{"formula": "Zn2TiON2", "sg": "Cmc21", "xc": "DFT (r2SCAN)", "net spin moment [Bohr magnetons per atom]": 0.00}
{"formula": "rhombohedral CrSe7F48", "sg": "R-3", "xc": "HSE06+D3", "net spin moment [Bohr magnetons per atom]": 0.00}
{"formula": "triclinic Hf15PtC8N8", "sg": "P1", "xc": "DFT (PBEsol)", "net spin moment [Bohr magnetons per atom]": 0.00}
{"formula": "K16Na16(TeSeO2)(TeO3)15", "sg": "P1", "xc": "DFT (r2SCAN)", "net spin moment [Bohr magnetons per atom]": 0.00}
{"formula": "monoclinic HfTi2N2", "sg": "C2/m", "xc": "DFT (r2SCAN)", "net spin moment [Bohr magnetons per atom]": 0.00}
{"formula": "monoclinic Zr6Ga2C", "sg": "P2_1/c", "xc": "DFT (PBEsol)", "net spin moment [Bohr magnetons per atom]": 0.00}
{"formula": "rhombohedral TaCo3", "sg": "R-3m", "xc": "DFT (r2SCAN)", "net spin moment [Bohr magnetons per atom]": 0.47}
{"formula": "cubic Hg4SeS3", "sg": "P-43m", "xc": "r2SCAN+rVV10", "net spin moment [Bohr magnetons per atom]": 0.00}